crystal; symmetry; case; theory; remark; result
CaBi2; Cmcm; (130) surface; r2SCAN+rVV10; -; WF 3.70 eV
La4Ni2InB6 (lanthanum nickel indium boride); R-3m, rhombohedral; -; r2SCAN; -; theoretical Eg 0.00 eV
anti-PbCl2-type Cs2S (001)/tetragonal Cu2ZnGeSe4 (001) stack; -; -; r2SCAN+rVV10 with HSE06 band edges; -; "valence band step from Cu2ZnGeSe4 to Cs2S -0.499 eV; conduction band step from Cu2ZnGeSe4 to Cs2S 1.92 eV"
Si0.65625Ge0.3125Sn0.03125/Si0.9375Sn0.0625 on Si0.75Ge0.25(001); -; -; HSE06+SOC; -; "conduction band step from Si0.65625Ge0.3125Sn0.03125 to Si0.9375Sn0.0625 -0.109 eV; valence band step from Si0.9375Sn0.0625 to Si0.65625Ge0.3125Sn0.03125 0.190 eV; theoretical band gap of Si0.65625Ge0.3125Sn0.03125 0.887 eV; theoretical band gap of Si0.9375Sn0.0625 0.967 eV"
δ-NbN (100) on a β-BeO2H2 (001) substrate; -; -; r2SCAN+rVV10; this method failed a lab check: work of separation; work of separation 0.900 J/m2
B2 PrMg (110) on top of orthorhombic SrZrO3 (010); -; -; r2SCAN+rVV10 with HSE06 band edges; "this method failed a lab check: a barrier's change between two metals on one substrate; 4f levels left out"; "n-type barrier height 0.952 eV; p-type barrier height 4.35 eV"
Tl (0001) on top of AlF3 (11−20); -; -; r2SCAN+rVV10 with HSE06 band edges; -; n-type barrier height 0.751 eV
Mo3Ru on amorphous HfO2; -; -; r2SCAN; a learned potential made the glass; "work function Φ of the detached electrode 4.10 eV; ideal work of separation with unrelaxed surfaces 2.63 J/m2"
Ru (0001) on top of Sr-terminated SrHfO3 (101); -; -; r2SCAN+rVV10; -; interface spacing 2.39 Å
tetragonal MgF2 (101)/rhombohedral InSe (0001) stack; -; -; r2SCAN+rVV10 with HSE06 band edges; -; "valence band step from InSe to MgF2 -4.66 eV; conduction band step from InSe to MgF2 3.85 eV"
orthorhombic NiSi (001) on a cubic KHgF3 (100) substrate; -; -; r2SCAN+rVV10; this method failed a lab check: work of separation; work of separation 3.30 J/m2
rhombohedral Ti5Al2C3 (0001) on top of cubic CdTe (110); -; -; r2SCAN+rVV10 with HSE06 band edges; this method failed a lab check: a barrier's change between two metals on one substrate; "n-type barrier height -0.0934 eV; p-type barrier height 1.38 eV"
P42/ncm AuI(001) on P42/mnm SnO2(100); -; -; r2SCAN+rVV10; -; "work of separation 0.213 J/m2; minimum distance across the interface d_min 3.06 Å; interfacial dipole shift -0.656 eV"
half-Heusler ZrCoBi (110)/cubic InP (110) stack; -; -; r2SCAN+rVV10 with HSE06 band edges; -; "valence band step from InP to ZrCoBi 0.883 eV; conduction band step from InP to ZrCoBi 0.796 eV"
phase III KNO3 (11-20) on a cubic GeTe (100) substrate; -; -; r2SCAN+rVV10; -; "work of separation 0.234 J/m2; minimum distance across the interface d_min 2.84 Å; interfacial dipole shift -0.278 eV"
cubic YZn (100) on a bcc W (110) substrate, fit 4; -; -; r2SCAN+rVV10; -; "work of separation 3.71 J/m2; minimum distance across the interface d_min 2.48 Å; contact potential difference Φ(YZn) − Φ(W) -0.633 eV"
rhombohedral KLaO2 (10-14)/rhombohedral Al2O3 (11-23) stack, fit 2; -; -; r2SCAN+rVV10 with HSE06 band edges; -; "valence band step from Al2O3 to KLaO2 0.745 eV; conduction band step from Al2O3 to KLaO2 -2.32 eV"
amorphous Si1O0.8N0.8 on 4H-SiC; -; -; dielectric-dependent PBE0; a learned potential made the glass; theoretical band-gap energy of the gate insulator 6.43 eV
P63/mmc Zr3Al3C5(0001) on P6/mmm LaGa2(10-11); -; -; r2SCAN+rVV10; -; "work of separation 2.25 J/m2; minimum distance across the interface d_min 2.58 Å; contact potential difference Φ(Zr3Al3C5) − Φ(LaGa2) -0.668 eV"
Sc4GaN3 (scandium gallium nitride); P63/mmc, hexagonal; -; r2SCAN; -; theoretical Eg 0.00 eV
rhombohedral Ga7Te10 (01-12)/cubic CdS (110) stack; -; -; r2SCAN+rVV10 with HSE06 band edges; -; "valence band step from CdS to Ga7Te10 1.39 eV; conduction band step from CdS to Ga7Te10 0.765 eV"
body-centered tetragonal In (101) on a bcc V (110) substrate, fit 3; -; -; r2SCAN+rVV10; -; "work of separation 2.55 J/m2; minimum distance across the interface d_min 2.72 Å; contact potential difference Φ(In) − Φ(V) -1.08 eV"
Im-3m Nb(110) on P63/m Si3N4(10-10); -; -; r2SCAN+rVV10; -; "minimum distance across the interface d_min 2.10 Å; interfacial dipole shift -0.0909 eV"
ordered Ba0.5Sr0.5Pb3; P3m1, trigonal; -; r2SCAN; -; "calculated density 9.18 g/cc; energy above the lowest-energy combination of other phases 18 meV atom⁻¹; cohesive energy per atom 3.05 eV atom⁻¹; electronic DOS g(EF) 0.38 per eV per atom"
CaLa5S8 (calcium lanthanum sulfide); I-4, tetragonal; -; r2SCAN; -; bulk modulus B0 72 GPa
cubic PbSe (110)/TiO2 (110) (P42/mnm) stack, fit 2; -; -; r2SCAN+rVV10 with HSE06 band edges; -; "valence band step from TiO2 to PbSe 2.79 eV; conduction band step from TiO2 to PbSe -0.275 eV"
Pm-3n Nb3Te(110) on Im-3m W(110), fit 2; -; -; r2SCAN+rVV10; -; "work of separation 5.33 J/m2; minimum distance across the interface d_min 2.55 Å; contact potential difference Φ(Nb3Te) − Φ(W) -1.43 eV"
hexagonal Pd2Si (0001) on a rhombohedral Y6WO12 (11-20) substrate; -; -; r2SCAN+rVV10; this method failed a lab check: work of separation; work of separation 1.21 J/m2
P6/mmm CoSn(10-10) on Fm-3m CaO(100); -; -; r2SCAN+rVV10 with HSE06 band edges; this method failed a lab check: a barrier's change between two metals on one substrate; "n-type barrier height 2.27 eV; p-type barrier height 3.05 eV"
tetragonal VNi3 (001) on top of tetragonal PtS (101); -; -; r2SCAN+rVV10 with HSE06 band edges; this method failed a lab check: a barrier's change between two metals on one substrate; "n-type barrier height 0.945 eV; p-type barrier height 0.622 eV"
hexagonal Ti2AlC (0001) on a TiSi2 (001) (Fddd) substrate; -; -; r2SCAN+rVV10; -; "work of separation 4.30 J/m2; minimum distance across the interface d_min 2.50 Å; contact potential difference Φ(Ti2AlC) − Φ(TiSi2) 1.05 eV"
TiN(001) on Sr2TiO4(001) (K2NiF4 structure); -; -; r2SCAN+rVV10; -; interface spacing 2.19 Å